First-principles data

Formula  Space group  Functional  Remark  Semilocal E_g(surface)/E_g(bulk) [%]
CdBe4Te5 (cadmium beryllium telluride)  I-4, #82  derived from a search for surface states (r2SCAN)  may differ on a face or cut of like energy  87
CuAlSiSe4  I-4, #82  derived from a search for surface states (r2SCAN)  -  70
BaZr2O5  Pnma  derived from a search for surface states (r2SCAN)  may differ on a face or cut of like energy  95
Cu2Al2TeSe3  C2  derived from a search for surface states (r2SCAN)  may differ on a face or cut of like energy  100
pyrite platinum dinitride  -  derived from a search for surface states (r2SCAN)  a learned potential puts a cut that couldn't be used 0.27 J/m² lower  0.00
Cu2CdSiSe4  Pmn21, #31  derived from a search for surface states (r2SCAN+rVV10)  -  100
InGa3N4 (indium gallium nitride)  Cm, #8  derived from a search for surface states (r2SCAN+rVV10)  may differ on a face or cut of like energy  49
TlY3O6 (thallium yttrium oxide)  R-3, #148  derived from a search for surface states (r2SCAN)  may differ on a face or cut of like energy  0.00
CuZn2GaTe4 (copper zinc gallium telluride)  I-42m, #121  derived from a search for surface states (r2SCAN+rVV10)  may differ on a face or cut of like energy  100
wurtzite-stannite Cu2CdGeS4  Pmn21  derived from a search for surface states (r2SCAN)  -  100
Mg2CdO3 (magnesium cadmium oxide)  P-3m1, #164  derived from a search for surface states (r2SCAN)  -  93
Hg2CdZnS4  I-4  derived from a search for surface states (r2SCAN+rVV10)  may differ on a face or cut of like energy  92
MgHgSn2P4  I-4  derived from a search for surface states (r2SCAN+rVV10)  may differ on a face or cut of like energy  66
calcium metastannate  Pnma, #62  derived from a search for surface states (r2SCAN)  may differ on a face or cut of like energy  59
wurtzite GaAs  P63mc  derived from a search for surface states (r2SCAN)  may differ on a face or cut of like energy  100
Cu2Ga2Te3S  C2, #5  derived from a search for surface states (r2SCAN+rVV10)  may differ on a face or cut of like energy  100
α-strontium metasilicate  C2/c, #15  derived from a search for surface states (r2SCAN)  -  85
strontium pyroniobate  Cmc21, #36  derived from a search for surface states (r2SCAN)  -  99
chrysoberyl (beryllium aluminium oxide)  -  derived from a search for surface states (r2SCAN)  may differ on a face or cut of like energy  49
Cu2ZnSiTe2Se2  C2, #5  derived from a search for surface states (r2SCAN+rVV10)  a learned potential puts a cut that couldn't be used 0.07 J/m² lower  0.00
hexagonal YGaO3  P63cm  derived from a search for surface states (r2SCAN)  -  90
PtSnS  P213  derived from a search for surface states (r2SCAN)  -  74
Pb2S5  P1  derived from a search for surface states (r2SCAN+rVV10)  a learned potential puts a cut that couldn't be used 0.06 J/m² lower; a narrow gap among heavy atoms, without spin-orbit coupling  0.00
ZnTe  F-43m  derived from a search for surface states (r2SCAN)  -  100